formula & system & functional & remark & result \\
\hline
ZrO$_2$ in the monoclinic P21/c structure, Si content 3.12% of cation sites, uncompensated oxygen-vacancy content 1.56% of oxygen sites & zero external stress, random alloy modelled by one Zr$_{31}$SiO$_{63}$ SQS & PBEsol & not checked against measurements & calculated band gap (counting any defect levels) 0.92 eV \\
layered hexagonal (held flat) Al0.67Sc0.33N with compensating vacancies on 2.08% of the cation sites and compensating vacancies on 2.08% of the N sites & zero external stress, random alloy modelled by one Al$_{31}$Sc$_{16}$N$_{47}$ SQS & HSE06 on r2SCAN+rVV10 geometries & this method missed its lab check & calculated band gap (counting any defect levels) 2.03 eV \\
cerium-doped HfO$_2$ in the polar Pca2_1 phase, Ce on 6.25% of cation sites & (111) film, -3% biaxial strain, one Hf$_{30}$Ce$_2$O$_{64}$ SQS, lowest-barrier unconstrained switching path found, 32 f.u. & HSE06 on r2SCAN+rVV10 geometries & the saddle is unconfirmed & calculated band gap (at the transition state) 3.95 eV \\
wurtzite Al$_{0.67}$Sc$_{0.33}$N containing 2.08 at.% boron relative to total cations & stress-free, one Al$_{31}$Sc$_{16}$BN$_{48}$ SQS, homogeneous ferroelectric reversal along the path through the layered-hexagonal nonpolar reference & HSE06 on r2SCAN+rVV10 geometries & - & calculated band gap (at the transition state) 2.78 eV \\
antipolar orthorhombic (Pbca) Hf0.5Zr0.5O2 with Gd on 6.25% of the cation sites, Ge on 3.12% of the cation sites and compensating vacancies on 1.56% of the O sites & stress-free, one quasi-random Zr15Hf14Gd2GeO63 cell & r2SCAN+rVV10 & not checked against measurements; 4f levels left out & calculated band gap (counting any defect levels) 4.20 eV \\
perovskite SrHfO3 with 1 Ga for Hf and 1 interstitial H in 8 formula units & lowest arrangement found, stress-free, space group P1 & DD-PBE0 on r2SCAN+rVV10 geometries & not checked against measurements & calculated band gap 6.37 eV \\
vacancy-compensated La-doped HfO$_2$ in the antipolar Pbca structure, 12.5% La on cation sites, 3.12% V_O on O sites & zero external stress, random alloy modelled by one Hf$_{28}$La$_4$O$_{62}$ SQS & LDA & not checked against measurements & calculated band gap (counting any defect levels) 3.85 eV \\
B-substituted Al$_{0.67}$Sc$_{0.33}$N in the layered hexagonal phase, kept flat, with B at 16.7% cation-site occupancy & zero external stress, random alloy modelled by one Al$_{24}$Sc$_{16}$B$_8$N$_{48}$ SQS & HSE06 on r2SCAN+rVV10 geometries & this method missed its lab check & calculated band gap (counting any defect levels) 2.38 eV \\